Calculated properties

Formula, Symmetry, Case, Functional, Remark, Result
silver antimony disulfide, "P1̄, #2", "neutral Ag(S) defect (next to 2 Ag and 1 Sb), 32-atom cell, from the pure elements", GGA-PBEsol, -, energy of formation 2.16 eV
BaOsBiO6, P312, "neutral F interstitial, 27-atom cell", r²SCAN, -, maximum host-atom displacement Δr_max 0.486 Å
Ra2Sn, Fm-3m, "neutral Sn vacancy, 24-atom cell", HSE06, -, theoretical largest spacing between adjacent energy levels near the Fermi level 0.262 eV
Ti₃NbGe₅Si₃, "P2, #3", -, HSE06, -, D(E) averaged from about 0.4 eV below to about 0.4 eV above EF 0.228 states/eV per atom
Ba₃PdPt₂Mn₃Ga₃, "Cm, #8", -, SevenNet-l3i5 (machine-learned potential), -, atomic volume 25.4 Å3/atom
InAlAsSb, "Cm, #8", "neutral V(In) defect (next to 3 As and 1 Sb), 32-atom cell, from the pure elements", r²SCAN, doubtful, energy of formation 3.39 eV
Sr₂Pd₂Ag, "P4/mbm, #127", "(100) facet, 18.5 Å film", TM, -, D(E) averaged from about 0.2 eV below to about 0.2 eV above EF 0.460 states/eV per atom
Cs₂Rb₂RhO₄, "Cm, #8", -, r²SCAN, -, maximum site-projected spin moment 1.629 μ_B; median optical transition energy E_med 6.048 eV; mixing energy relative to Cs₄RhO₄ and Rb₄RhO₄ in the C2/m structure 8.800 meV per atom
NiAgS₄, "P2/c, #13", "neutral V(Ag) defect, 24-atom cell, from the pure elements", LDA, doubtful: it includes the strain energy of another functional's geometry, energy of formation 0.83 eV
Ti₂GaN, "P6₃/mmc, #194", "Au(Ga) defect, 1 in 8", r2SCAN+SOC, -, substitution energy E_sub 0.33 eV
Fe₂Pt₂PdNi₂, "C2/m, #12", "(001) facet, 11.7 Å film", GGA-PBEsol, -, magnetic moment 1.22 μB per atom
Y₃Pt₂Zn₉, "C2/m, #12", "neutral V(Zn) defect (9-fold site), 28-atom cell", GGA-PBEsol, doubtful: it relaxed to a cell whose proportions differ from the given one's by over 8%, D(E) averaged from about 0.4 eV below to about 0.4 eV above EF 0.510 states/eV per atom